Simulation summary

Calculations on Ta2WV in P4/mmm with PET-OMAD-S (machine-learned potential) (remark: without LO-TO splitting) yield a highest zone-center phonon of 246 cm⁻¹. With HSE06, we obtain for ordered Ga0.4Sc0.4Al0.2N in R3m a computed smallest direct gap of 2.556 eV. With revTPSS, we obtain for MgZnAl in P-62m a computed band gap of 0.0 eV. With PBEsol, we obtain for BAl3P3Sb in P3m1 a formation energy of -0.1 eV per atom. With HSE06, we obtain for SbInS3 in R3c a formation energy of -0.4 eV per atom. With LDA, we obtain for Nb2PtPd in P4/mmm (remark: doubtful) a mean Fermi velocity of 5.240 10⁵ m/s. With r2SCAN+D3(BJ)-ATM, we obtain for Rb2TlSbO4 in Imm2 a lowest optical phonon at the zone centre (negative if imaginary) of -44.84 cm⁻¹, a mean electronic relative permittivity of 3.388 and a long-wavelength refractive index (mean over directions) of 1.841. With PBEsol, we obtain for Ni8AgAu in P2/m a density of states within about 0.4 eV of the Fermi level of 1.393 states/eV per atom, a spin polarisation near the Fermi level of -64.19 %, a shear modulus (Hill average) of 76.16 GPa, a Young's modulus (Hill average) of 202.7 GPa, a highest zone-centre vibration of the computed cell of 305.3 cm⁻¹ and a largest spin moment on one atom of 0.693 μB.